{"compound": "C12H10Co2O11S2", "space_group": "C2/c", "method": "r2SCAN+rVV10", "elastic stiffness constant C11 [GPa]": 204, "elastic stiffness constant C12 [GPa]": 43.0, "elastic stiffness constant C13 [GPa]": 36.6, "elastic stiffness constant C22 [GPa]": 37.8, "elastic stiffness constant C23 [GPa]": 20.9, "elastic stiffness constant C33 [GPa]": 44.4}